Calculated properties

Compound, Symmetry, Theory, Remark, ΔHf [eV per atom]
Ca4 O5 Pb1, I4/m, r2SCAN, -, -2.76
Ba2La4S5O3, Cm, PBEsol, -, -2.52
Br1 Ca1 N1 Sr1, P-3m1, PET-OMat-S (machine-learned potential), -, -1.42
Nb1 Ni1 Ta1, Cmmm, HSE06, -, -0.07
Mg2AsCl, P4/mmm, PBEsol, -, -0.95
Cr1 Rh9 Ta2, P-3m1, r2SCAN, -, -0.45
Mg1 Mn4 Zr1, F-43m, MS0, -, 0.17
C2 Ca1 Ir2, Fddd, HSE06, -, 0.14
In4Al4NAs7, R3m, LDA, doubtful: it includes the strain energy of another functional's geometry, -0.29
Al2 La2 Ni1 Zn3, P3m1, r2SCAN+rVV10, doubtful: it includes the strain energy of another functional's geometry, -0.41
Ca1 Co1 F6, R-3m, mBEEF, doubtful: it includes the strain energy of another functional's geometry, -2.61
Cl1 F1 Na1, I4/mmm, LDA, -, -1.97